First-principles data

RPBE predicts that Ge (Fd-3m) (in tension along [100], other stresses relaxed) (remark: not checked against measurements) has an engineering tensile strain at the peak stress of 25 %.